Simulation summary

Formula & System & Functional & Remark & Result \\
\hline
Ga vacancy near the Al$_2$O$_3$/As-terminated In$_{0.5}$Ga$_{0.5}$As(001) interface & 8.3 Å into the In0.5Ga0.5As from interface 1, the upper As-terminated (001) face of In0.5Ga0.5As against Al2O3, at a site bonded to 4 As, Fermi level at the VBM of In0.5Ga0.5As, against α-Ga & DFT-r2SCAN & one site in one model; not checked against measurements & E$_f$ (q = -3) 4.01 eV \\
CH$_3$CHI on Rh(111) in the presence of preadsorbed EtCp (1.9 ligands/nm²) & simulation cell of 1.57 nm² in the surface plane & RPBE//rev-vdW-DF2 & the same calculation in rev-vdW-DF2 missed its lab check on clean surfaces & ΔE$_f$ (vs. CH$_4$(g), HI(g), H$_2$(g)) 2.50 eV \\
AlHCp adsorbed on Al-terminated NiAl(100) & - & RPBE//rev-vdW-DF2 & the same calculation in rev-vdW-DF2 missed its lab check; an adsorbate's ring lies on the surface, and has nearly left its metal & E$_{form}$ (ref. Al(s), CH$_4$(g), H$_2$(g)) 5.43 eV \\
NH$_2$(ad) on a Mo(110) slab preloaded with 1.7 acac ligands per nm² & 1.75 nm² cell, acac: acetylacetonate & r2SCAN+rVV10//rev-vdW-DF2 & the same calculation in rev-vdW-DF2 missed its lab check on clean surfaces; the search may have missed a lower arrangement of the layer & ΔE$_{form}$ (ref. NH$_3$(g) and H$_2$(g)) -1.29 eV \\
CH$_3$C(CH)N on the Al/Cu-terminated (101) facet of the θ phase of CuAl$_2$ & - & rev-vdW-DF2 & this method missed its lab check; the surface itself rearranges & ΔE$_f$ (vs. CH$_4$(g), NH$_3$(g), H$_2$(g)) 2.57 eV \\
HCO adsorbed on Ru(10-15) precovered with 2,3-dimethylbutadiene at 1.2 molecules per nm² & 1.69 nm² cell, dmbd: 2,3-dimethylbutadiene & RPBE//rev-vdW-DF2 & the same calculation in rev-vdW-DF2 missed its lab check on clean surfaces & ΔE$_f$ (vs. CH$_4$(g), H$_2$O(g), H$_2$(g)) 1.51 eV \\
Si vacancy near the interface of a HfO$_2$/SiO$_2$ stack on Si(001) & interface 1 (upper (001) face of Si, against SiO$_2$), 3.0 Å into the Si, site coordinated by 4 Si, E$_F$ at VBM of Si, Si reference & DFT-HSE06 & one site in one model; not converged with the cell's size; not checked against measurements & E$_f$ (q = -2) 5.78 eV \\
a-Ga-Zn-O (Ga:Zn = 1:2) containing an Cl_i defect & at a site where it is a chloride anion at net charge -1, Cl bound to Zn neighbors at 2.31 and 2.33 Å, electron chemical potential at the CBM, μ_Cl = ½μ(Cl$_2$) & HISS & a learned potential made the glass; not checked against measurements; one site in one model; includes a lasting rearrangement of the glass & E$_f$ (q = -1) -2.74 eV \\
NH$_2$NH adsorbate on the Ir(111) slab with a pre-existing adlayer of 1.9 Cp rings/nm² & simulation cell of 1.61 nm² in the surface plane & r2SCAN+rVV10//rev-vdW-DF2 & the same calculation in rev-vdW-DF2 missed its lab check on clean surfaces; the layer has a lower arrangement that the search missed & ΔE$_{form}$ (ref. NH$_3$(g) and H$_2$(g)) 0.74 eV \\
H interstitial near where SiO$_2$ meets the (1-100) face of GaN & 4.6 Å into the amorphous SiO2 from interface 1, bonded to 1 O at charge +1, bonded to 1 Si at charge -1, Fermi level at the VBM of GaN, against H2 molecules & DFT-r2SCAN & one site in one model; not checked against measurements & E$_f$ (q = 0) 2.25 eV \\
oxygen vacancy near the a-La$_2$O$_3$/a-SiO$_2$ interface & with the Fermi level at the a-La$_2$O$_3$ VBM and O$_2$ molecules as reference state, 5.8 Å into a-SiO$_2$ from interface 2, 2 silicon neighbors & DFT-r2SCAN & one site in one model; includes a wider rearrangement of the stack; not converged with the cell's size; an unsure charge correction; not checked against measurements & E$_f$ (q = +2) 1.75 eV \\
CHCHCHCHCH adsorbate on Ni$_2$Al$_3$(10-11), Al-terminated & - & RPBE//rev-vdW-DF2 & the same calculation in rev-vdW-DF2 missed its lab check & ΔE$_{form}$ (ref. CH$_4$(g) and H$_2$(g)) 6.05 eV \\
a-Ga-Zn-O (Ga:Zn = 5:1) containing an O_i defect & site where it relaxes to a peroxide ion in the 0 charge state, one O coordinated to Ga at 1.92 and 2.02 Å, the other to Zn at 1.99 Å and Ga at 2.05 Å, Fermi level at the CBM, relative to ½O$_2$ & HSE06 (relaxed in HSE06) & a learned potential made the glass; not checked against measurements, and a related check on crystals missed; one site in one model & E$_f$ (q = 0) 1.57 eV; E$_f$ (q = -1) -0.27 eV; E$_f$ (q = -2) -2.28 eV \\
C replacing Si near the interface between nitrided SiO$_2$ and the 4H-SiC(11-20) substrate & 0.9 Å into the 4H-SiC from interface 1, at a site bonded to 1 C + 2 N + 1 O, Fermi level at the VBM of 4H-SiC, against graphite and Si & DFT-r2SCAN & one site in one model; not checked against measurements & E$_f$ (q = +1) 5.91 eV; E$_f$ (q = 0) 5.70 eV; E$_f$ (q = -1) 8.54 eV; E$_f$ (q = -2) 11.91 eV \\
Ni(cyclo[CCHCHCHCH])(NO) adsorbed on Ni/Si-terminated NiSi(010) (axes b < a < c) & - & RPBE//rev-vdW-DF2 & the same calculation in rev-vdW-DF2 missed its lab check; an adsorbate's ring lies on the surface, and has nearly left its metal & formation energy (reference states: Ni(s), CH$_4$(g), NH$_3$(g), H$_2$O(g), H$_2$(g)) 8.93 eV \\
RuCl2 adsorbed on CsCl-type RuSi(110), Ru/Si termination, Si precoverage 14.4 nm⁻² & slab cell with a surface area of 0.97 nm² & optB88-vdW//rev-vdW-DF2 & the same calculation in rev-vdW-DF2 missed its lab check on clean surfaces; the surface itself rearranges; an adsorbed state may be short-lived & E$_{form}$ (ref. Ru(s), HCl(g), H$_2$(g)) -2.16 eV; change in E$_{ads}$ with respect to the pristine surface (positive = less strongly bound) -0.98 eV \\
CH$_3$CH(CH$_3$)O* on TiSi$_2$(131) (C54 phase, Si/Ti termination, cell with a < b < c) & - & r2SCAN+rVV10//rev-vdW-DF2 & the same calculation in rev-vdW-DF2 missed its lab check & ΔE$_f$ (vs. CH$_4$(g), H$_2$O(g), H$_2$(g)) 0.38 eV \\
O_i in a-In-Ga-Zn-O (In:Ga:Zn = 2:1:3) & at a site where it rests at charge 0 as a peroxide ion, with O bonded to Zn at 2.01 Å, Ga at 2.13 Å, Zn at 2.39 Å, and O bonded to Zn at 1.98 Å, Zn at 2.09 Å, In at 2.50 Å, Fermi level at the conduction band minimum, against ½O2 & DD-PBE0 & a learned potential made the glass; not checked against measurements, and a related check on crystals missed; one site in one model & E$_f$ (q = 0) 0.59 eV \\
RuH(PF$_3$)$_2$ adsorbed on the Al/Ru-terminated RuAl(110) surface & - & rev-vdW-DF2 & this method missed its lab check; some starts fell apart, so it may be short-lived & ΔE$_f$ [Ru(s), HF(g), PH$_3$(g), H$_2$(g) reference] -4.94 eV \\
SiH$_3$SiHSiH$_3$ on silicon-terminated CoSi$_2$(111) with a pre-existing 1,4-diisopropyl-1,4-diazabutadiene (iPr-DAD) coverage of 0.7 per nm² & 1.49 nm² cell, iPr-dad: 1,4-diisopropyl-1,4-diazabutadiene & r2SCAN+rVV10//rev-vdW-DF2 & the same calculation in rev-vdW-DF2 missed its lab check on clean surfaces; a pose with a barely broken bond is lower; an adsorbed state may be short-lived & ΔE$_{form}$ (ref. SiH$_4$(g) and H$_2$(g)) -1.35 eV \\